When SiHCl3 adsorbed on Si(100)-(2×1), with one H on each dimer atom (1.18 nm² cell) is calculated with transition-state theory on HSE06-D3(BJ)//r2SCAN+rVV10 (remark: not checked against measurements), the log10 of the first-order rate constant for molecular desorption in s⁻¹ at 150 °C is 11.8, the log10 of the first-order rate constant for molecular desorption in s⁻¹ at 250 °C is 12.6 and the log10 of the first-order rate constant for molecular desorption in s⁻¹ at 350 °C is 13.1.
We ran B2GP-PLYP-D3(BJ)//ωB97X-D3(BJ) on the gas-phase electron-impact dissociative ionization ZnCl(NiPr2) + e⁻ → NiPr2⁺ (rearranged) + ZnCl + 2e⁻ (remark: not checked against measurements) and found that its 0 K thermochemical limit for the reaction is 8.12 eV.